lone tungsten adatom on a pseudomorphic Ag monolayer film on Mo(110) by transition-state theory on RPBE with r2SCAN+rVV10's prefactor (remark: not checked against measurements; the clean slab's structure differs between functionals; the added element's arrangement is assumed) => per-path rate constant for hopping in the lowest-barrier direction at 25 °C 1.1e+08 s⁻¹, per-path rate constant for hopping in the lowest-barrier direction at 100 °C 7.5e+08 s⁻¹, per-path rate constant for hopping in the lowest-barrier direction at 250 °C 6.9e+09 s⁻¹, per-path rate constant for hopping in the lowest-barrier direction at 400 °C 2.4e+10 s⁻¹
gas-phase reaction SeHF → SeH + F by a collision-limit estimate on r2SCAN-D4//PBE0-D3(BJ) (remark: not checked against measurements) => log10 of an upper bound on the high-pressure rate constant in s⁻¹ at 200 °C -19.5, log10 of an upper bound on the high-pressure rate constant in s⁻¹ at 300 °C -13.3, log10 of an upper bound on the high-pressure rate constant in s⁻¹ at 400 °C -9.0
the gas-phase reaction CH3CCH → CH2CCH + H by PBE0-D3(BJ) => molar enthalpy of reaction at 298 K 362.0 kJ/mol, reaction entropy change, ΔSr, at 298 K and 1 bar 122 J/(mol K)
elementary step CH2C(OH)CHCO* + * → CH2C(O)CHCO* + H* on Rh(111) by rev-vdW-DF2 => stretched O-H bond length in the TS geometry (bond breaking) 1.41 Å, TS imaginary mode frequency with a frozen slab (absolute value) 941 cm^-1, transition-state net Bader charge of the adsorbate -0.62 e, ΔE_ZPE‡ for the forward reaction -0.20 eV
single Sn adatom on clean Si(100)-p(2×2) with buckled dimers, no reaction with the surface by r2SCAN+rVV10 (remark: this method missed its lab check; may include a change of the surface itself) => energy gain on adsorption of an isolated atom, E(slab) + E(free atom) − E(adatom/slab) 3.48 eV
bare Cu(111), reaction SiMe3(NEt2) → C7H18NSi* + H* (by C-H scission; SiMe3(NEt2) = (diethylamino)trimethylsilane), 0.88 nm² cell by rev-vdW-DF2//r2SCAN+rVV10 (remark: r2SCAN+rVV10 missed its lab check on barriers) => activation energy from the adsorbed state 0.66 eV, apparent activation energy relative to the separated reactants -0.01 eV
Mo8P5 in Pm, monoclinic by r2SCAN+rVV10//rev-vdW-DF2 (remark: not checked against measurements) => enthalpy of formation at 298 K from solid Mo and black phosphorus (harmonic approximation) -0.530 eV atom⁻¹
Mg + Pb system (two neutral atoms in free space), lowest-energy electronic solution found, vs. two non-interacting atoms by scalar-relativistic Hartree-Fock (remark: not checked against measurements; lacks spin-orbit coupling, which matters here) => energy relative to the separated atoms at R = 1 Å 132.6 eV, energy relative to the separated atoms at R = 1.1 Å 86.32 eV, energy relative to the separated atoms at R = 1.2 Å 57.53 eV, energy relative to the separated atoms at R = 1.3 Å 39.24 eV, energy relative to the separated atoms at R = 1.4 Å 27.26 eV, energy relative to the separated atoms at R = 1.5 Å 19.21 eV
gas-phase dissociation BMe2(NCO)⁻ → BMe(NCO)⁻ + CH3 by ωB97M-V//ωB97X-D3(BJ) (remark: not checked against measurements; the ion is at best metastable) => ΔE_diss(0 K) 3.51 eV
LuPt2Si2 in I4/mmm, tetragonal, r²SCAN geometry by DFT (r2SCAN) => ρ₀λ product along a (constant mean free path approximation) 12.6 ×10⁻¹⁶ Ω m², ρ₀λ product along c (constant mean free path approximation) 9.19 ×10⁻¹⁶ Ω m², ρ·λ (constant-MFP model, with ρ taken as 3/Tr σ) 11.2 ×10⁻¹⁶ Ω m²
bare monoclinic HfO2(-111), ligand transfer O* + PCl3 → O-PCl2* + Cl*, which hands Cl to a top Hf atom (originally bonded to 6 O), 1.31 nm² cell by rev-vdW-DF2//r2SCAN+rVV10 (remark: not checked against measurements; the ligand ends on another atom) => activation barrier relative to the adsorbed state 0.04 eV, ETS relative to the separated reactants -0.85 eV, reverse activation energy 1.60 eV, overall barrier (largest rise from any state to a later one) 0.04 eV
reaction Ru(C6H6)(chd)* + O* → Ru(cyclo[CCHCHCHCHCH])(chd)* + OH* on Ru(0001), chd: 1,3-cyclohexadiene by RPBE//rev-vdW-DF2 => E_act vs. separately adsorbed reactants 1.51 eV